Relaxed structures from a DFT study of the reaction Si-C + HBr → Si-Br + H-C of one molecule with one Si-C bond in organosilicate glass (SiCOH) with CH2 as a quarter of its bridges (modelled as Si32C16O48H32)

They can include metastable forms, forms that only their symmetry keeps from distorting, and reference structures, such as a clean host or a free molecule. Many lattices were held, and may come from another functional. Learned potentials proposed many of the starting structures, and made any amorphous part.

A cell of the film with the gas or its products, at a minimum along the reaction's path (1 Br, 16 C, 33 H, 48 O and 32 Si atoms), relaxed in r2SCAN+rVV10:
130
Lattice="11.8382 0.1619 0.2626 0.1612 11.999 0.07 0.2624 0.0721 12.0268" pbc="T T T"
C 9.435 9.18 0.277
O 8.069 4.121 0.483
O 4.802 1.486 0.826
H 9.862 10.069 0.763
H 1.453 1.014 0.885
O 8.336 6.663 0.955
O 2.399 9.88 1.006
H 7.433 11.579 1.069
H 4.109 3.867 1.409
Si 8.542 8.161 1.585
Si 5.909 9.739 1.576
Si 8.049 5.229 1.672
H 7.305 2.53 1.752
C 6.692 11.39 1.856
O 7.059 8.68 2.007
Si 5.611 0.948 2.149
H 1.137 4.938 2.181
H 10.305 4.887 2.449
O 6.6 5.164 2.393
C 4.077 4.073 2.486
H 2.486 7.406 2.498
O 4.599 9.55 2.511
Si 2.981 9.711 2.502
C 6.703 2.329 2.646
H 3.902 5.16 2.578
H 0.23 3.557 2.812
H 7.285 11.214 2.771
H 10.593 8.305 2.9
H 0.362 1.139 3.041
O 2.266 1.727 2.955
C 1.038 4.262 3.04
C 9.347 5.013 2.974
H 1.105 8.336 3.071
Si 5.825 3.902 3.151
C 9.547 8.079 3.156
C 2.193 8.217 3.181
Si 2.614 3.32 3.315
O 2.577 11.074 3.288
O 4.588 0.629 3.4
H 7.398 2.024 3.433
Br 10.846 0.881 3.582
H 9.196 4.092 3.553
Si 3.01 0.476 3.749
H 9.223 8.894 3.817
Si 9.639 6.475 4.11
Si 0.619 5.221 4.556
O 11.182 6.366 4.646
O 3 3.328 4.906
Si 2.469 7.635 4.891
C 6.027 4.142 5.001
O 1.901 6.123 4.963
H 6.876 0.798 5.124
H 7 4.659 5.069
H 5.28 4.878 5.343
O 4.044 7.587 5.296
O 8.665 6.456 5.431
C 2.638 0.624 5.53
H 1.557 0.459 5.636
H 8.234 1.817 5.624
O 0.321 4.185 5.777
O 1.699 8.605 5.93
H 8.906 10.678 5.861
C 7.272 1.397 5.956
H 3.292 11.817 6.144
Si 3.104 2.282 6.155
O 6.507 7.719 6.161
Si 6.123 2.814 6.311
Si 4.97 8.019 6.539
O 4.628 2.271 6.695
Si 7.889 7.075 6.711
H 9.996 11.659 6.81
O 4.741 9.586 6.869
C 9.111 11.005 6.893
Si 0.967 4.03 7.247
Si 7.588 0.182 7.322
O 2.092 2.866 7.288
Si 0.923 8.973 7.288
O 11.179 9.085 7.265
O 8.739 8.232 7.436
O 6.736 3.466 7.676
O 1.662 5.422 7.712
O 1.324 10.496 7.694
O 6.323 11.457 7.686
O 7.557 5.951 7.826
Si 9.696 9.49 7.787
O 4.559 7.202 7.866
Si 5.051 10.592 8.106
O 3.725 11.477 8.368
O 11.608 3.86 8.548
O 1.325 7.913 8.458
Si 6.883 4.726 8.649
O 8.05 0.9 8.718
Si 2.186 11.217 8.874
Si 1.596 6.401 9.008
O 1.448 0.692 9.198
O 5.405 5.13 9.204
Si 4.588 6.517 9.326
H 3.9 2.288 9.42
O 9.823 9.691 9.406
O 5.353 9.791 9.465
O 3.042 6.321 9.772
O 7.797 4.332 9.912
Si 11.655 4.159 10.153
H 11.189 6.526 10.221
H 2.743 9.236 10.215
Si 7.687 0.765 10.284
C 2.115 10.125 10.34
C 12.107 5.949 10.412
O 5.346 7.414 10.44
O 7.605 8.833 10.401
O 6.091 0.786 10.513
Si 1.805 1.644 10.509
C 3.588 2.195 10.47
O 0.901 2.996 10.545
H 1.081 9.777 10.46
Si 6.004 8.879 10.615
Si 8.879 9.795 10.731
O 10.221 3.827 10.783
H 3.653 3.202 10.901
O 8.42 11.351 10.922
O 8.352 2 11.092
Si 8.66 3.594 11.055
H 0.545 5.97 11.196
Si 4.719 1.041 11.344
O 4.153 11.6 11.599
Si 2.633 11.04 11.831
H 0.364 0.347 12.026
C 1.44 0.566 11.986
H 10.56 8.619 12.037
O 5.72 9.453 12.084

A cell of the film with the gas or its products, at a minimum along the reaction's path (1 Br, 16 C, 33 H, 48 O and 32 Si atoms), relaxed in r2SCAN+rVV10:
130
Lattice="11.8382 0.1619 0.2626 0.1612 11.999 0.07 0.2624 0.0721 12.0268" pbc="T T T"
C 9.427 9.181 0.294
O 8.097 4.11 0.497
O 4.808 1.468 0.837
H 9.85 10.072 0.782
H 1.379 1.01 0.892
O 8.356 6.656 0.963
O 2.373 9.886 1.002
H 7.461 11.567 1.069
H 4.127 3.909 1.406
Si 8.531 8.156 1.595
Si 5.907 9.745 1.568
Si 8.069 5.223 1.681
H 7.29 2.527 1.759
C 6.718 11.382 1.854
O 7.03 8.655 1.99
Si 5.623 0.929 2.155
H 1.094 4.893 2.153
O 6.619 5.163 2.398
C 4.089 4.114 2.483
H 10.319 4.867 2.485
H 2.479 7.422 2.497
O 4.588 9.591 2.506
Si 2.973 9.722 2.491
H 3.926 5.201 2.579
C 6.692 2.327 2.656
H 0.255 3.495 2.845
H 7.305 11.197 2.771
O 2.351 1.754 2.91
C 1.033 4.243 3.035
C 9.354 5.006 2.994
H 10.54 8.377 2.971
H 1.099 8.349 3.071
Si 5.827 3.912 3.155
C 9.502 8.087 3.188
C 2.188 8.233 3.183
H 0.656 11.351 3.216
Si 2.634 3.337 3.299
O 2.529 11.099 3.265
O 4.609 0.554 3.399
H 7.394 2.03 3.442
Br 11.068 11.776 3.493
H 9.184 4.094 3.581
Si 3.019 0.501 3.726
H 9.117 8.873 3.852
Si 9.636 6.476 4.123
Si 0.619 5.221 4.539
O 11.19 6.378 4.633
O 3.009 3.344 4.896
O 1.903 6.125 4.944
Si 2.462 7.639 4.89
C 6.029 4.152 5.007
H 6.89 0.812 5.128
H 7.002 4.667 5.077
H 5.282 4.887 5.347
O 4.037 7.594 5.295
C 2.63 0.641 5.505
O 8.677 6.438 5.457
H 1.545 0.492 5.603
H 8.242 1.834 5.639
O 0.318 4.191 5.764
O 1.686 8.605 5.929
H 8.902 10.681 5.876
C 7.279 1.411 5.964
Si 3.104 2.294 6.139
H 3.269 11.828 6.125
O 6.5 7.688 6.162
Si 6.121 2.821 6.315
Si 4.968 8.016 6.539
O 4.626 2.269 6.684
Si 7.886 7.063 6.725
H 9.989 11.656 6.827
O 4.76 9.586 6.859
C 9.1 11.007 6.91
Si 0.965 4.036 7.234
Si 7.583 0.193 7.328
O 2.093 2.876 7.274
Si 0.909 8.976 7.286
O 11.164 9.086 7.266
O 8.72 8.236 7.444
O 6.719 3.471 7.689
O 1.653 5.43 7.704
O 1.31 10.501 7.688
O 6.31 11.48 7.678
Si 9.683 9.489 7.797
O 7.558 5.949 7.852
O 4.54 7.212 7.869
Si 5.051 10.597 8.097
O 3.716 11.467 8.355
O 11.604 3.858 8.53
O 1.31 7.918 8.458
O 8.04 0.907 8.728
Si 6.867 4.727 8.666
Si 2.178 11.22 8.867
Si 1.578 6.404 9.003
O 1.452 0.699 9.194
O 5.388 5.141 9.209
Si 4.567 6.526 9.329
H 3.897 2.309 9.443
O 9.814 9.68 9.418
O 5.365 9.801 9.457
O 3.022 6.326 9.773
O 7.765 4.324 9.938
Si 11.642 4.155 10.135
H 11.165 6.523 10.203
H 2.731 9.241 10.214
Si 7.671 0.758 10.291
C 2.1 10.128 10.334
C 12.083 5.948 10.399
O 5.321 7.428 10.443
O 7.597 8.821 10.42
H 1.065 9.777 10.448
O 6.075 0.776 10.514
Si 1.796 1.65 10.511
C 3.58 2.203 10.489
O 0.894 3.003 10.532
Si 5.995 8.885 10.616
Si 8.871 9.786 10.744
O 10.205 3.804 10.751
H 3.639 3.205 10.933
O 8.405 11.343 10.922
O 8.332 1.99 11.11
Si 8.651 3.582 11.06
H 0.515 5.968 11.184
Si 4.708 1.038 11.354
O 4.128 11.604 11.601
Si 2.606 11.048 11.825
H 0.331 0.338 11.98
C 1.405 0.567 11.978
H 10.555 8.623 12.058
O 5.7 9.472 12.079

A cell of the film with the gas or its products, at a minimum along the reaction's path (1 Br, 16 C, 33 H, 48 O and 32 Si atoms), relaxed in r2SCAN+rVV10:
130
Lattice="11.8382 0.1619 0.2626 0.1612 11.999 0.07 0.2624 0.0721 12.0268" pbc="T T T"
C 1.06 0.173 0.075
O 7.892 4.157 0.406
H 9.917 10.086 0.704
O 8.399 6.676 0.822
O 4.942 1.416 0.853
H 1.884 4.268 0.876
H 1.213 0.671 1.038
O 2.456 9.61 1.048
H 4.473 3.866 1.216
H 7.556 11.497 1.19
Si 8.597 8.163 1.478
Si 8.057 5.272 1.578
Si 5.969 9.717 1.593
H 7.424 2.475 1.746
H 0.512 3.55 1.732
C 1.433 4.117 1.866
O 7.11 8.624 1.929
C 6.785 11.337 1.956
Si 5.728 0.917 2.202
C 4.296 4.014 2.289
H 1.193 5.111 2.258
H 10.346 4.945 2.445
H 4.047 5.087 2.392
O 6.678 5.237 2.419
O 4.68 9.414 2.528
O 2.468 1.616 2.627
H 2.495 7.292 2.601
Si 3.062 9.56 2.551
C 6.838 2.316 2.659
H 10.63 8.238 2.843
Si 2.74 3.231 2.862
C 9.344 5.06 2.882
H 7.331 11.131 2.892
Si 5.947 3.907 3.109
C 9.561 8.101 3.064
H 1.153 8.268 3.133
O 2.691 10.987 3.223
C 2.23 8.106 3.294
O 4.687 0.584 3.438
H 7.542 2.027 3.445
H 9.152 4.146 3.453
Si 3.068 0.442 3.607
H 9.263 8.96 3.68
Si 9.52 6.522 4.042
O 2.862 3.383 4.5
Br 11.558 3.345 4.649
O 11.044 6.442 4.655
O 1.726 5.881 4.84
C 6.06 4.158 4.96
Si 2.376 7.391 4.969
H 6.74 0.823 5.098
H 7.054 4.621 5.072
Si 0.243 5.27 5.053
H 5.339 4.943 5.24
H 1.428 0.548 5.346
C 2.513 0.713 5.329
O 8.52 6.517 5.343
O 3.92 7.277 5.466
H 8.076 1.835 5.653
Si 2.922 2.425 5.819
H 8.797 10.638 5.799
C 7.115 1.39 5.961
O 1.592 8.264 6.081
H 3.128 11.982 6.074
O 6.379 7.72 6.203
Si 5.974 2.838 6.267
O 4.408 2.42 6.47
Si 4.84 7.901 6.639
Si 7.781 7.069 6.682
H 9.886 11.639 6.739
C 9.014 10.968 6.827
O 1.85 3.024 6.878
O 11.855 5.236 6.889
O 4.53 9.47 6.894
O 11.109 8.996 7.282
Si 7.619 12.124 7.343
O 8.651 8.201 7.432
Si 0.834 8.771 7.41
Si 0.978 4.162 7.572
O 6.209 11.344 7.572
O 6.487 3.449 7.697
O 7.448 5.894 7.743
Si 9.623 9.465 7.746
O 1.299 10.291 7.783
O 4.524 7.16 8.033
Si 4.941 10.515 8.076
O 2.003 5.21 8.251
O 3.64 11.431 8.364
Si 6.795 4.705 8.638
O 1.148 7.716 8.626
O 7.902 0.823 8.684
O 11.789 3.694 8.892
Si 2.139 11.093 8.938
O 1.365 0.546 9.326
O 9.797 9.766 9.343
O 5.398 5.135 9.37
Si 1.654 6.343 9.367
Si 4.611 6.54 9.52
O 5.309 9.759 9.452
H 3.728 2.184 9.576
O 7.855 4.307 9.783
O 3.098 6.509 10.117
H 2.846 9.112 10.204
Si 7.582 0.739 10.263
O 7.627 8.894 10.349
C 2.187 9.966 10.383
O 5.984 0.679 10.494
Si 11.688 4.026 10.476
C 0.362 5.647 10.522
H 1.173 9.561 10.517
C 3.456 2.056 10.635
O 5.466 7.431 10.557
Si 6.041 8.931 10.624
Si 1.693 1.422 10.711
H 11.275 6.394 10.68
Si 8.894 9.85 10.691
O 0.765 2.747 10.932
O 10.171 3.794 10.932
O 8.414 11.388 10.941
O 8.216 2.01 11.037
Si 8.585 3.589 11.021
H 3.491 3.056 11.086
Si 4.682 0.94 11.44
H 0.688 5.77 11.563
O 4.113 11.521 11.791
H 10.61 8.654 11.937
Si 2.638 10.828 11.926
O 5.801 9.566 12.072
H 0.428 11.953 12.087
C 9.751 9.28 12.227

A cell of the film after the reaction (1 Br, 16 C, 33 H, 48 O and 32 Si atoms), relaxed in r2SCAN+rVV10:
130
Lattice="11.8382 0.1619 0.2626 0.1612 11.999 0.07 0.2624 0.0721 12.0268" pbc="T T T"
C 1.008 0.091 0.112
H 11.962 11.929 0.345
O 8.196 4.118 0.427
O 4.97 1.384 0.837
H 1.934 4.393 0.844
O 8.523 6.669 0.843
H 9.856 10.157 0.762
O 2.465 9.554 1.042
H 1.14 0.572 1.086
H 4.554 3.846 1.121
H 7.572 11.42 1.214
Si 8.61 8.163 1.507
H 0.576 3.59 1.649
Si 8.187 5.256 1.583
Si 5.947 9.666 1.581
H 7.463 2.415 1.686
C 1.489 4.161 1.821
O 7.079 8.551 1.879
C 6.78 11.275 1.961
Si 5.755 0.879 2.182
C 4.366 3.997 2.191
H 1.233 5.121 2.282
H 4.132 5.073 2.291
O 6.749 5.184 2.311
O 4.669 9.363 2.536
O 2.503 1.624 2.552
C 6.886 2.272 2.608
H 10.408 4.975 2.577
H 2.374 7.311 2.625
Si 3.054 9.542 2.551
Si 2.802 3.238 2.773
H 7.299 11.064 2.913
Si 6.009 3.877 3.031
C 9.387 5.085 2.966
H 10.575 8.348 2.971
C 9.509 8.138 3.142
H 1.1 8.354 3.2
O 2.702 10.998 3.171
C 2.171 8.135 3.328
O 4.704 0.581 3.417
H 7.601 1.997 3.389
H 9.179 4.17 3.531
Si 3.081 0.453 3.552
H 9.127 8.972 3.746
Si 9.514 6.553 4.12
O 2.957 3.4 4.404
Br 11.63 3.369 4.622
O 11.037 6.478 4.743
C 6.124 4.168 4.882
O 1.729 5.89 4.873
H 7.107 4.654 4.986
Si 2.354 7.41 4.994
H 6.882 0.866 5.072
H 5.388 4.945 5.148
Si 0.246 5.282 5.092
H 1.427 0.637 5.284
C 2.518 0.75 5.265
O 8.51 6.525 5.419
O 3.91 7.327 5.453
H 8.201 1.862 5.694
Si 3.016 2.446 5.723
H 8.806 10.652 5.832
C 7.22 1.432 5.951
H 3.105 12.008 6.019
O 1.571 8.251 6.13
Si 6.052 2.863 6.207
O 6.349 7.697 6.261
O 4.505 2.376 6.35
Si 4.806 7.942 6.648
O 2.019 3.116 6.798
Si 7.758 7.075 6.753
H 9.888 11.644 6.786
O 11.877 5.194 6.925
O 4.553 9.526 6.868
C 9.008 10.982 6.863
Si 7.466 0.163 7.278
O 11.076 9.008 7.306
Si 0.798 8.772 7.444
Si 1.099 4.164 7.548
O 8.611 8.229 7.487
O 6.187 11.428 7.542
O 6.484 3.49 7.657
O 7.437 5.918 7.838
Si 9.599 9.482 7.789
O 1.283 10.288 7.805
O 4.398 7.247 8.041
Si 4.952 10.559 8.065
O 2.046 5.273 8.235
O 3.63 11.437 8.383
O 7.888 0.848 8.703
Si 6.706 4.719 8.659
O 1.065 7.718 8.671
O 12.035 3.545 8.869
Si 2.135 11.079 8.959
O 5.26 5.152 9.282
O 1.34 0.513 9.371
Si 1.605 6.343 9.381
O 5.376 9.787 9.421
O 9.775 9.786 9.386
Si 4.522 6.573 9.502
H 3.608 2.279 9.674
O 7.624 4.298 9.91
O 3.032 6.55 10.158
H 2.892 9.1 10.198
Si 7.517 0.741 10.269
O 5.909 0.715 10.445
Si 11.674 3.934 10.396
O 7.632 8.845 10.413
C 2.206 9.932 10.382
O 10.092 3.729 10.528
C 0.315 5.561 10.489
O 5.434 7.434 10.515
H 1.206 9.495 10.506
Si 6.035 8.923 10.613
C 3.357 2.069 10.724
H 11.22 6.3 10.668
Si 8.866 9.852 10.732
Si 1.608 1.378 10.776
O 8.313 11.372 10.948
O 0.601 2.65 11.014
Si 8.569 3.559 10.979
O 8.16 1.991 11.074
H 3.373 3.036 11.244
Si 4.635 0.941 11.443
H 0.637 5.653 11.535
O 4.082 11.517 11.802
Si 2.627 10.785 11.935
H 10.633 8.751 11.995
O 5.752 9.548 12.062
C 9.741 9.331 12.28

A cell of the film after the gas was taken out (16 C, 32 H, 48 O and 32 Si atoms), relaxed in r2SCAN+rVV10:
128
Lattice="11.8382 0.1619 0.2626 0.1612 11.999 0.07 0.2624 0.0721 12.0268" pbc="T T T"
C 9.434 9.176 0.277
O 8.091 4.112 0.491
O 4.811 1.477 0.837
H 9.861 10.068 0.759
H 1.395 0.99 0.903
O 8.359 6.656 0.956
O 2.393 9.868 1
H 7.446 11.571 1.062
H 4.128 3.916 1.41
Si 8.541 8.156 1.584
Si 5.911 9.739 1.571
Si 8.071 5.224 1.676
H 7.299 2.53 1.756
C 6.709 11.384 1.853
O 7.051 8.665 1.994
Si 5.62 0.936 2.159
H 1.107 4.906 2.162
O 6.625 5.167 2.402
C 4.094 4.117 2.488
H 10.325 4.868 2.477
H 2.494 7.416 2.5
O 4.599 9.558 2.504
Si 2.981 9.72 2.498
H 3.93 5.204 2.591
C 6.701 2.33 2.653
H 0.262 3.504 2.837
H 7.303 11.202 2.766
O 2.35 1.757 2.911
H 10.579 8.33 2.924
C 1.041 4.248 3.039
C 9.36 5.008 2.986
H 1.108 8.337 3.068
Si 5.833 3.913 3.155
C 9.534 8.082 3.165
C 2.196 8.225 3.184
Si 2.64 3.335 3.303
O 2.571 11.089 3.266
O 4.613 0.583 3.41
H 7.398 2.03 3.44
H 9.187 4.097 3.575
Si 3.015 0.493 3.721
H 9.183 8.885 3.829
Si 9.645 6.477 4.116
Si 0.625 5.219 4.546
O 11.192 6.373 4.639
O 3.01 3.348 4.901
Si 2.47 7.636 4.89
C 6.035 4.15 5.006
O 1.905 6.123 4.955
H 6.877 0.804 5.127
H 7.01 4.662 5.078
H 5.291 4.887 5.347
O 4.045 7.586 5.294
O 8.676 6.45 5.441
C 2.633 0.64 5.503
H 1.551 0.484 5.609
H 8.234 1.823 5.63
O 0.318 4.187 5.77
O 1.699 8.601 5.934
H 8.907 10.686 5.868
C 7.273 1.402 5.96
Si 3.106 2.291 6.139
H 3.28 11.828 6.117
O 6.507 7.704 6.161
Si 6.122 2.819 6.314
Si 4.971 8.016 6.537
O 4.627 2.272 6.69
Si 7.89 7.069 6.716
H 9.994 11.663 6.832
O 4.751 9.585 6.861
C 9.108 11.009 6.902
Si 0.969 4.031 7.239
Si 7.583 0.187 7.326
O 2.095 2.87 7.278
Si 0.919 8.972 7.289
O 11.174 9.088 7.259
O 8.733 8.234 7.437
O 6.734 3.466 7.683
O 1.657 5.426 7.706
O 1.316 10.497 7.694
O 6.318 11.464 7.683
O 7.562 5.948 7.836
Si 9.692 9.489 7.79
O 4.553 7.207 7.866
Si 5.049 10.592 8.099
O 3.72 11.472 8.356
O 11.611 3.854 8.539
O 1.311 7.913 8.461
O 8.043 0.903 8.723
Si 6.877 4.726 8.656
Si 2.184 11.217 8.872
Si 1.588 6.4 9.006
O 1.451 0.692 9.203
O 5.398 5.134 9.201
Si 4.58 6.521 9.325
H 3.894 2.298 9.441
O 9.822 9.686 9.409
O 5.355 9.793 9.459
O 3.034 6.322 9.769
O 7.781 4.329 9.927
Si 11.652 4.152 10.144
H 11.181 6.518 10.218
H 2.746 9.236 10.211
Si 7.676 0.761 10.288
C 2.115 10.122 10.336
C 12.099 5.942 10.408
O 5.337 7.418 10.44
O 7.602 8.827 10.398
O 6.082 0.78 10.517
Si 1.8 1.64 10.52
C 3.582 2.197 10.489
O 0.894 2.992 10.545
H 1.081 9.769 10.451
Si 6.001 8.881 10.612
Si 8.874 9.789 10.731
O 10.213 3.811 10.76
H 3.642 3.201 10.928
O 8.415 11.346 10.919
O 8.342 1.994 11.1
Si 8.657 3.587 11.056
H 0.537 5.96 11.192
Si 4.714 1.038 11.357
O 4.142 11.601 11.606
Si 2.623 11.035 11.832
H 0.343 0.321 11.987
C 1.417 0.553 11.988
H 10.559 8.617 12.035
O 5.72 9.463 12.077

A cell of the film with the gas or its products, at a minimum along the reaction's path (1 Br, 16 C, 33 H, 48 O and 32 Si atoms), relaxed in r2SCAN+rVV10:
130
Lattice="12.08 0.0068 0.0927 0.0092 11.5785 -0.2185 0.0942 -0.2168 11.8765" pbc="T T T"
O 9.298 9.76 -0.111
O 11.433 1.311 0.074
O 8.838 7.174 0.064
O 8.525 0.658 0.205
O 2.42 2.043 0.339
H 10.273 3.985 0.322
H 1.312 9.525 0.369
C 6.636 5.498 0.452
Si 8.496 5.669 0.664
H 3.838 6.72 0.781
O 11.22 8.043 0.763
Si 3.31 0.829 0.947
Si 1.535 3.252 0.971
O 4.792 1.351 1.277
C 1.523 9.306 1.413
H 2.55 8.927 1.474
Si 11.444 1.411 1.696
Si 8.283 1.045 1.774
O 7.185 2.265 1.77
O 1.08 6.523 1.85
C 4 6.469 1.841
Si 0.31 7.978 1.83
O 0.363 2.657 1.911
O 2.436 4.211 1.865
H 6.843 10.705 1.915
Si 5.535 5.402 1.96
O 5.158 3.832 2.225
O 12.057 0.03 2.29
O 2.628 0.284 2.312
Si 5.65 2.298 2.317
Si 2.407 5.729 2.406
H 4.223 7.413 2.357
Si 1.378 10.863 2.368
C 9.836 1.742 2.496
H 9.692 2.829 2.519
C 9.082 5.737 2.452
H 9.67 6.664 2.502
C 7.582 11.221 2.55
H 9.8 4.935 2.666
H 8.363 10.48 2.775
O 6.343 5.956 3.278
H 9.923 1.429 3.546
H 10.819 9.005 3.498
C 11.677 8.332 3.613
Si 7.859 5.786 3.852
C 5.538 1.587 4.019
O 2.275 5.528 4.023
O 1.359 10.55 3.963
H 11.312 7.409 4.084
H 4.501 1.294 4.231
H 4.92 10.086 4.155
Si 6.694 0.146 4.347
O 2.207 8.091 4.478
H 7.993 8.111 4.633
Si 0.912 9.116 4.601
H 5.788 2.381 4.736
O 7.983 4.364 4.679
H 6.413 9.344 4.691
C 5.788 10.236 4.821
C 8.186 7.138 5.09
Si 2.229 6.623 5.189
H 9.277 7.106 5.249
O 7.876 0.63 5.407
Br 9.593 10.087 5.722
O 0.884 6.493 6.106
H 0.499 1.84 6.243
O 3.505 6.463 6.151
H 10.143 8.86 6.217
Si 8.292 4.169 6.258
H 0.798 3.57 6.429
C 0.67 9.287 6.426
O 9.913 4.077 6.472
Si 5.073 10.224 6.516
O 4.026 8.987 6.737
Si 8.278 1.337 6.8
O 7.602 2.808 6.796
Si 7.47 6.941 6.804
H 1.662 9.615 6.774
H 12.034 10.06 6.821
C 0.391 2.685 6.936
O 5.878 7.2 6.871
O 4.255 0.043 6.959
O 9.887 1.535 6.969
O 7.653 5.355 7.122
Si 4.331 7.441 7.134
Si 0.376 7.629 7.177
Si 10.673 2.925 7.361
O 10.888 7.34 7.559
O 6.15 10.112 7.755
H 8.329 8.978 7.87
O 7.791 0.536 8.091
O 2.858 1.811 8.231
C 8.237 7.934 8.17
Si 3.836 0.554 8.453
Si 1.375 2.416 8.479
O 1.233 7.498 8.533
O 3.863 7.142 8.665
Si 9.799 7.23 8.783
Si 6.748 11.262 8.758
O 10.415 3.277 8.946
O 3.011 10.901 8.912
H 7.504 7.909 8.989
H 10.541 10.416 8.995
O 1.66 3.882 9.123
H 9.936 0.482 9.224
O 9.426 5.704 9.176
H 5.749 1.866 9.275
C 5.369 0.852 9.46
O 0.571 1.426 9.491
Si 2.496 7.366 9.518
C 10.353 11.274 9.654
Si 10.272 4.563 9.949
O 7.6 10.561 9.961
O 11.724 5.298 10.134
O 10.496 7.958 10.069
Si 1.156 4.819 10.33
Si 2.505 10.345 10.334
O 2.661 8.73 10.377
H 5.141 0.789 10.528
O 2.17 6.092 10.482
O 0.944 10.742 10.548
Si 11.92 0.359 10.56
Si 8.981 10.825 10.827
H 8.865 3.252 11.454
O 3.433 10.996 11.505
C 9.529 4.119 11.578
Si 10.062 8.064 11.635
O 1.045 3.924 11.654
H 6.511 4.404 11.704
H 6.436 6.156 11.732

A cell of the film with the gas or its products, at a minimum along the reaction's path (1 Br, 16 C, 33 H, 48 O and 32 Si atoms), relaxed in r2SCAN+rVV10:
130
Lattice="12.08 0.0068 0.0927 0.0092 11.5785 -0.2185 0.0942 -0.2168 11.8765" pbc="T T T"
H 6.462 6.708 0.082
O 8.532 0.628 0.197
O 9.134 7.143 0.235
H 10.149 3.817 0.347
O 11.546 8.255 0.274
C 6.695 5.685 0.417
O 2.613 2.087 0.468
H 3.829 6.505 0.577
Si 8.552 5.661 0.695
H 2.392 9.165 0.66
Si 3.392 0.767 0.992
Si 1.628 3.228 1.073
O 4.916 1.172 1.323
O 1.089 6.464 1.444
O 0.123 11.482 1.355
Si 11.487 1.364 1.484
Si 0.415 7.956 1.47
C 1.806 9.166 1.578
C 3.992 6.385 1.66
Si 8.346 0.971 1.78
O 7.3 2.239 1.794
Si 5.539 5.35 1.85
O 0.414 2.537 1.882
H 6.828 10.688 1.947
O 5.196 3.751 1.982
H 4.258 7.383 2.031
O 2.338 4.206 2.127
Si 1.362 10.844 2.171
O 2.662 0.238 2.35
Si 5.742 2.251 2.272
Si 2.35 5.816 2.278
H 2.482 8.786 2.359
C 9.966 1.504 2.495
C 9.025 5.505 2.493
H 9.383 4.479 2.646
C 7.598 11.179 2.563
H 9.9 6.143 2.651
H 9.877 2.55 2.812
H 10.456 8.541 2.832
H 8.354 10.416 2.794
C 11.457 8.175 3.086
O 6.27 5.848 3.233
H 10.155 0.933 3.418
H 11.328 7.227 3.626
O 0.798 10.717 3.696
Si 7.779 5.729 3.848
O 2.028 6.135 3.835
C 5.664 1.665 4.024
Si 0.159 9.315 4.206
H 4.846 10.246 4.161
H 4.631 1.45 4.327
Si 6.749 0.158 4.363
H 7.824 8.092 4.6
H 6.014 2.484 4.666
O 7.876 4.333 4.72
H 6.283 9.377 4.663
O 1.486 8.564 4.798
C 5.734 10.315 4.813
C 8.055 7.123 5.055
Si 1.86 7.01 5.155
H 9.138 7.156 5.267
Br 10.424 9.988 5.444
O 7.947 0.509 5.457
O 3.212 6.837 5.996
H 0.517 2.021 6.138
O 0.61 6.58 6.081
Si 8.216 4.142 6.289
H 0.766 3.752 6.42
O 9.837 4.109 6.501
Si 5.064 10.342 6.523
Si 7.285 6.893 6.743
Si 8.339 1.295 6.81
O 7.593 2.738 6.797
O 5.678 7.117 6.756
O 4.007 9.137 6.781
C 0.4 2.824 6.877
H 0.262 10.061 6.877
O 4.284 0.177 6.983
O 9.937 1.564 6.979
O 7.519 5.321 7.126
Si 4.177 7.555 7.065
Si 10.678 2.986 7.356
Si 0.185 7.498 7.377
C 0.664 9.283 7.511
H 1.756 9.358 7.462
O 10.702 7.132 7.57
H 8.297 8.901 7.71
O 6.161 10.182 7.734
O 7.88 0.511 8.125
C 8.062 7.897 8.081
O 2.884 1.928 8.261
Si 1.369 2.5 8.424
Si 3.861 0.664 8.485
H 0.37 9.522 8.54
O 1.076 6.979 8.629
O 3.719 7.177 8.581
Si 9.586 7.154 8.741
Si 6.774 11.291 8.767
O 10.458 3.332 8.948
H 7.326 8.023 8.884
H 10.45 10.515 8.869
O 3.048 11.004 8.945
O 1.569 3.94 9.143
H 9.847 0.564 9.281
O 0.538 1.422 9.31
H 5.827 1.925 9.281
O 9.308 5.665 9.311
C 5.421 0.922 9.473
Si 2.387 7.286 9.516
C 10.308 11.306 9.614
O 10.292 8.025 9.918
Si 10.244 4.545 10.027
O 7.583 10.537 9.969
O 2.462 8.749 10.242
Si 2.444 10.383 10.3
Si 11.881 0.434 10.447
Si 1.153 4.827 10.422
O 11.678 5.266 10.366
H 5.21 0.868 10.546
O 0.913 10.852 10.515
O 2.229 6.066 10.591
Si 8.981 10.805 10.81
H 8.704 3.26 11.447
H 6.527 4.816 11.449
Si 10.147 8.105 11.522
O 3.379 10.951 11.525
C 9.454 4.046 11.604
O 1.22 3.878 11.711
O 11.464 1.319 11.75
O 9.403 9.535 11.761
